Calculations on hafnium incorporated on the silicon sublattice paired with tin incorporated on the silicon sublattice in α-quartz SiO2 (charge -1, spin 1/2, about C1 symmetry, nucleus: O with 1 Si at 1.59 Å and 1 Sn at 2.06 Å, 2.06 Å from the atom with the most spin) with DD-PBE0 on HSE06 geometries (remark: a lower, rearranged state exists) yield an isotropic ¹⁷O hyperfine coupling a of -103 MHz, an axial ¹⁷O hyperfine coupling b (A∥ = a + 2b) of -29.2 MHz, a quadrupole coupling eQVzz/h of ¹⁷O of 4.09 MHz and a net spin on the atom (in its Voronoi cell) of 0.171 electrons.
With DD-PBE0 on HSE06 geometries, we obtain for rhodium incorporated on the aluminum sublattice in alpha-Al2O3 [R-3c] (charge -1, spin 1/2, about C1 symmetry, nucleus: O with 3 Al at 1.82 to 1.99 Å and 1 Rh at 2.07 Å, 2.07 Å from the atom with the most spin) an isotropic ¹⁷O hyperfine coupling a of -14.3 MHz, an axial ¹⁷O hyperfine coupling b (A∥ = a + 2b) of -2.48 MHz, a quadrupole coupling eQVzz/h of ¹⁷O of 2.73 MHz and a net spin on the atom (in its Voronoi cell) of 0.009 electrons.
With PBEsol on HSE06 geometries, we obtain for W on Hf's site next to a vacancy of O in HfZrO4 [Pc] (polar orthorhombic phase, Hf and Zr in alternate (001) planes, charge -1, spin 1/2, on the O site with 1 Hf and 2 Zr at a mean 2.11 Å, about C1 symmetry, nucleus: O with 1 Hf at 2.06 Å, 1 W at 2.06 Å and 1 Zr at 2.26 Å, 2.06 Å from the atom with the most spin) (remark: this charge is never the stable one; the ground state is unsure) an isotropic ¹⁷O hyperfine coupling a of -1.71 MHz, an axial ¹⁷O hyperfine coupling b (A∥ = a + 2b) of -6.80 MHz and a net spin on the atom (in its Voronoi cell) of 0.062 electrons.
With DD-PBE0 on HSE06 geometries, we obtain for vanadium incorporated on the magnesium sublattice in MgO (charge 0, spin 3/2, about Oh symmetry, nucleus: O with 5 Mg at 2.08 to 2.11 Å and 1 V at 2.14 Å, 2.14 Å from the atom with the most spin, mean of 6 alike) an isotropic ¹⁷O hyperfine coupling a of 1.12 MHz, an axial ¹⁷O hyperfine coupling b (A∥ = a + 2b) of 0.89 MHz, a quadrupole coupling eQVzz/h of ¹⁷O of -0.61 MHz and a net spin on the atom (in its Voronoi cell) of 0.044 electrons.